DFT results

[scalar-relativistic PBE0] isolated neutral Mg–Mg atom pair, lowest-energy state found, with respect to the isolated atoms (remark: not checked against measurements): interaction energy (1.4 Å apart) = 12.34 eV, interaction energy (1.5 Å apart) = 9.806 eV, interaction energy (1.6 Å apart) = 7.848 eV, interaction energy (1.8 Å apart) = 5.047 eV, interaction energy (2 Å apart) = 3.268 eV, interaction energy (2.2 Å apart) = 1.900 eV
[scalar-relativistic MP2] neutral Y atom interacting with a neutral Tl atom in vacuum, lowest-energy state found, with respect to the isolated atoms (remark: not checked against measurements; lacks spin-orbit coupling, which matters here): interaction energy (1.1 Å apart) = 179.8 eV, interaction energy (1.2 Å apart) = 119.5 eV, interaction energy (1.3 Å apart) = 80.82 eV, interaction energy (1.4 Å apart) = 55.31 eV, interaction energy (1.5 Å apart) = 38.13 eV, interaction energy (1.6 Å apart) = 26.36 eV
[scalar-relativistic CCSD(T)] an isolated pair of neutral Al and Hf atoms, lowest electronic state found, relative to the separate atoms (remark: not checked against measurements; lacks spin-orbit coupling, which matters here): interaction energy (1.5 Å apart) = 14.31 eV, interaction energy (1.6 Å apart) = 9.563 eV, interaction energy (1.8 Å apart) = 4.005 eV, interaction energy (2.2 Å apart) = -0.600 eV, interaction energy (2.4 Å apart) = -1.473 eV
[scalar-relativistic r²SCAN] neutral Mg atom interacting with a neutral Ga atom in vacuum, lowest-energy state found, with respect to the isolated atoms (remark: not checked against measurements): interaction energy (0.5 Å apart) = 740.8 eV, interaction energy (0.6 Å apart) = 434.0 eV, interaction energy (0.7 Å apart) = 263.5 eV, interaction energy (0.8 Å apart) = 156.8 eV, interaction energy (0.9 Å apart) = 95.12 eV, interaction energy (1 Å apart) = 59.88 eV
[scalar-relativistic CCSD(T)] neutral Ne atom interacting with a neutral Si atom in vacuum, lowest-energy state found, with respect to the isolated atoms (remark: not checked against measurements): interaction energy (0.35 Å apart) = 942.4 eV, interaction energy (0.4 Å apart) = 674.0 eV, interaction energy (0.45 Å apart) = 500.7 eV, interaction energy (0.5 Å apart) = 385.7 eV, interaction energy (0.6 Å apart) = 249.9 eV, interaction energy (0.7 Å apart) = 149.1 eV
[scalar-relativistic ωB97M-V] an isolated pair of neutral Ca and Rb atoms, lowest electronic state found, relative to the separate atoms (remark: not checked against measurements): interaction energy (0.6 Å apart) = 773.7 eV, interaction energy (0.7 Å apart) = 487.9 eV, interaction energy (0.8 Å apart) = 320.4 eV, interaction energy (0.9 Å apart) = 213.1 eV, interaction energy (1 Å apart) = 143.1 eV, interaction energy (1.1 Å apart) = 99.61 eV
[scalar-relativistic LDA] neutral Ru atom interacting with a neutral Sb atom in vacuum, lowest-energy state found, with respect to the isolated atoms (remark: not checked against measurements): interaction energy (1.4 Å apart) = 41.50 eV, interaction energy (1.5 Å apart) = 25.10 eV, interaction energy (1.6 Å apart) = 14.27 eV, interaction energy (1.8 Å apart) = 2.504 eV, interaction energy (2 Å apart) = -2.320 eV, interaction energy (2.2 Å apart) = -3.808 eV
[scalar-relativistic ωB97M-V] neutral Cl atom interacting with a neutral Ru atom in vacuum, lowest-energy state found, with respect to the isolated atoms (remark: not checked against measurements): interaction energy (0.6 Å apart) = 779.4 eV, interaction energy (0.7 Å apart) = 473.3 eV, interaction energy (0.8 Å apart) = 290.3 eV, interaction energy (0.9 Å apart) = 174.4 eV, interaction energy (1 Å apart) = 105.9 eV, interaction energy (1.1 Å apart) = 65.20 eV